DFT results

Formula & Space group & System & Method & Result \\
\hline
CsRhTe$_2$ & R-3m & - & PBEsol & hole mass (harmonic mean over directions) 0.239 m_e; shear modulus (Hill average) 24.45 GPa; Young's modulus (Hill average) 62.39 GPa; elastic constant C11 99.38 GPa; elastic constant C12 31.78 GPa \\
NbRhPb & F-43m & - & LDA & volume 19.7 Å³ per atom \\
V2Ga & I4/mmm & - & PET-MAD-S 1.6 (machine-learned potential) & formation energy -0.23 eV per atom \\
Mo$_3$Cr & Immm & (001) in-plane biaxial strain of +1% & r²SCAN & lattice constant a 3.117 Å; lattice constant b 4.408 Å; lattice constant c 8.619 Å; density 9.529 g/cm³; mean distance to the nearest neighbour 2.650 Å; shortest distance from Mo to its first shell of neighbours 2.641 Å \\